DFT results

r2SCAN meta-GGA run on Si in place of Ga at the interface of Pd(001) on GaN(0001), 0.71×10¹⁴ per cm² (remark: carriers limit the shift; an idealized interface; this method failed its lab check on Si and Ge) finished: shift of the electron barrier (doped less clean) = -0.28 eV
HSE06 hybrid DFT run on TiN(111)/GaN(10-10) interface with S substituted for N, 3.03×10¹⁴ per cm² (remark: a lone dopant may differ; an idealized interface; the same calculation in r2SCAN failed its lab check on Si and Ge) finished: shift of the electron barrier (doped less clean) = -0.66 eV
r2SCAN meta-GGA run on substitutional Sn on the Si site at the C54-TiSi2(311)/Si(111) interface, 0.43×10¹⁴ per cm² (remark: an idealized interface; this method failed its lab check) finished: shift of the electron barrier (doped less clean) = -0.01 eV
r2SCAN meta-GGA run on interstitial H at the C49-TiSi2(021)/Si(110) interface, 1.19×10¹⁴ per cm² (remark: an idealized interface; this method failed its lab check) finished: shift of the electron barrier (doped less clean) = -0.10 eV
r2SCAN meta-GGA run on platinum atom replacing aluminum at the interface between Al(001) and the Si(001) substrate, 1.69×10¹⁴ per cm² (remark: an idealized interface; this method failed its lab check) finished: shift of the electron barrier (doped less clean) = -0.02 eV
r2SCAN meta-GGA run on S_N substitutional defect at the interface between Pt(001) and GaN(0001), 1.42×10¹⁴ per cm² (remark: a lone dopant may differ; an idealized interface; this method failed its lab check on Si and Ge) finished: shift of the electron barrier (doped less clean) = -0.21 eV
r2SCAN meta-GGA run on Sn_Si at the NiSi(001)/Si(001) interface, 0.56×10¹⁴ per cm² (remark: an idealized interface; this method failed its lab check) finished: shift of the electron barrier (doped less clean) = -0.01 eV
r2SCAN meta-GGA run on Ge_Ga substitutional defect at the interface between Pt(001) and GaN(0001), 0.71×10¹⁴ per cm² (remark: an idealized interface; this method failed its lab check on Si and Ge) finished: shift of the electron barrier (doped less clean) = -0.07 eV